Simulation summary

| Crystal | Space group | System | Method | Remark | Result |
|---|---|---|---|---|---|
| monoclinic AgBSe2 | No. 15 | p-type transport | r2SCAN with spin–orbit coupling | - | Seebeck coefficient at 600 K (doping 1e+18 per cm³) 625 μV/K; Seebeck coefficient at 600 K (doping 1e+19 per cm³) 427 μV/K; Seebeck coefficient at 600 K (doping 1e+20 per cm³) 235 μV/K; Seebeck coefficient at 600 K (doping 1e+21 per cm³) 69 μV/K |
| monoclinic Ba5TeS4 | No. 12 | mobile electrons | HSE06 with spin–orbit coupling | - | Seebeck coefficient at 600 K (doping 1e+18 per cm³) -589 μV/K; Seebeck coefficient at 600 K (doping 1e+19 per cm³) -391 μV/K; Seebeck coefficient at 600 K (doping 1e+20 per cm³) -202 μV/K; Seebeck coefficient at 600 K (doping 1e+21 per cm³) -56 μV/K |
| CuGaTeS | Cc | holes | r2SCAN with spin–orbit coupling | The undoped crystal's own electrons and holes change the coefficient by 10 μV/K or more up to 10¹⁸ per cm³ at 900 K, and the second set's often at heavier doping and lower temperature too. Those values hang on the gap, and on giving electrons and holes the same relaxation time. r2SCAN usually makes a gap too narrow. HSE06 gives these bands a gap of 1.55 eV | Seebeck coefficient at 600 K (doping 1e+18 per cm³) 575 μV/K; Seebeck coefficient at 600 K (doping 1e+19 per cm³) 382 μV/K; Seebeck coefficient at 600 K (doping 1e+20 per cm³) 216 μV/K; Seebeck coefficient at 600 K (doping 1e+21 per cm³) 113 μV/K |
| hexagonal Ba(BF4)(PF6) | No. 189 | p-type transport | HSE06 with spin–orbit coupling | The holes are so heavy that they may hop rather than move in bands, which the calculation assumes | Seebeck coefficient at 600 K (doping 1e+18 per cm³) 848 μV/K; Seebeck coefficient at 600 K (doping 1e+19 per cm³) 650 μV/K; Seebeck coefficient at 600 K (doping 1e+20 per cm³) 452 μV/K; Seebeck coefficient at 600 K (doping 1e+21 per cm³) 254 μV/K |
| Sr3Lu2O6 | I4/mmm | electrons | HSE06 with spin–orbit coupling | - | Seebeck coefficient at 600 K (doping 1e+18 per cm³) -471 μV/K; Seebeck coefficient at 600 K (doping 1e+19 per cm³) -277 μV/K; Seebeck coefficient at 600 K (doping 1e+20 per cm³) -119 μV/K; Seebeck coefficient at 600 K (doping 1e+21 per cm³) -57 μV/K |
| LaH3 | Fm-3m | holes | r2SCAN with spin–orbit coupling | The undoped crystal's own electrons and holes change the coefficient by 10 μV/K or more up to 10¹⁸ per cm³ at 300 K, up to 10¹⁹ at 600 K and up to 10²⁰ at 900 K, and the second set's often at heavier doping and lower temperature too. Those values hang on the gap, and on giving electrons and holes the same relaxation time. r2SCAN usually makes a gap too narrow. HSE06 gives these bands a gap of 0.21 eV | Seebeck coefficient at 600 K (doping 1e+18 per cm³) 25 μV/K; Seebeck coefficient at 600 K (doping 1e+19 per cm³) 73 μV/K; Seebeck coefficient at 600 K (doping 1e+20 per cm³) 67 μV/K |
| orthorhombic distrontium cerium oxide | No. 55 | mobile electrons | r2SCAN with spin–orbit coupling | The electrons are so heavy that they may hop rather than move in bands, which the calculation assumes | Seebeck coefficient at 600 K (doping 1e+18 per cm³) -856 μV/K; Seebeck coefficient at 600 K (doping 1e+19 per cm³) -658 μV/K; Seebeck coefficient at 600 K (doping 1e+20 per cm³) -459 μV/K; Seebeck coefficient at 600 K (doping 1e+21 per cm³) -258 μV/K |
| trigonal YRhTeO6 | No. 163 | mobile electrons | r2SCAN with spin–orbit coupling | - | Seebeck coefficient at 600 K (doping 1e+18 per cm³) -818 μV/K; Seebeck coefficient at 600 K (doping 1e+19 per cm³) -620 μV/K; Seebeck coefficient at 600 K (doping 1e+20 per cm³) -421 μV/K; Seebeck coefficient at 600 K (doping 1e+21 per cm³) -221 μV/K |